Simulation summary

(001) rock-salt thorium monocarbide surface, 13.2 Å thin film | rev-vdW-DF2 (remark: doubtful: it includes the strain energy of another functional's geometry) | surface formation energy 1.1 J/m^2
Ti2V4W3 [P-3m1], (0001) surface, 8.0 Å film | r2SCAN meta-GGA (remark: doubtful: a missing or small moment may come from starting with too little spin, or none) | surface formation energy 3.1 J/m^2
(11-20) Zn2Hg2SeTe3 surface [P3m1], 10.9 Å thin film | DFT (PBEsol) | surface formation energy 0.2 J/m^2
In2Ga3P4As [Cm], (010) surface, 6.0 Å film | MS-PBEl (remark: doubtful: it includes the strain energy of another functional's geometry) | surface formation energy 0.7 J/m^2
(11-20) Cd2Mg2Se3Te surface [R3m], 4.3 Å thin film | DFT (PBEsol) | surface formation energy 0.3 J/m^2
La3Cu [Pnma], (100) surface, 10.5 Å film | MACE-MPA-0 (machine-learned potential) | surface formation energy 0.7 J/m^2
(010) AuLaS2 surface [C2/m], 4.6 Å thin film | r2SCAN meta-GGA | surface formation energy 0.5 J/m^2
(11-20) ScSH surface [P-6m2], 6.9 Å thin film | HSE06 hybrid DFT | surface formation energy 1.1 J/m^2
(110) AgY2Se surface [Cmcm], 11.7 Å thin film | optB86b-vdW (remark: doubtful: it includes the strain energy of another functional's geometry) | surface formation energy 1.3 J/m^2
(110) ZnLaCa surface [I4mm], 5.1 Å thin film | DFT (PBEsol) | surface formation energy 0.8 J/m^2
platinum (Pt) [P63/mmc], (10-10) surface, 9.5 Å thin film | PET-MAD-S 1.6 (machine-learned potential) | surface formation energy 1.4 J/m^2 [measured: Pt (Fm-3m): mean surface energy 2.28 J/m² (at the melting point)]
(001) AlAu5Pd6 surface [Immm], 12.4 Å thin film | MACE-MPA-0 (machine-learned potential) | surface formation energy 1.1 J/m^2
(110) Pd5Zr3 surface [P4/mmm], 4.9 Å thin film | r2SCAN meta-GGA | surface formation energy 1.5 J/m^2
LaAuZnAs2 [P3m1], (11-20) surface, 8.6 Å film | r2SCAN meta-GGA | surface formation energy 0.7 J/m^2
(11-20) AuSr2N surface [R3m], 7.6 Å thin film | DFT-LDA (remark: doubtful: it includes the strain energy of another functional's geometry) | surface formation energy 0.6 J/m^2
RbScGeBr6 [P312], (11-20) surface, 7.0 Å film | PET-MAD-S 1.6+D3(BJ) (machine-learned potential) | surface formation energy 0.2 J/m^2